DFT results

| Compound | Theory | Remark | Surface migration energy by the hopping mechanism, easiest direction [eV] |
|---|---|---|---|
| adsorbed Ag monomer on Pt(111) stretched biaxially by 1.5% | RPBE | not checked against measurements | 0.108 |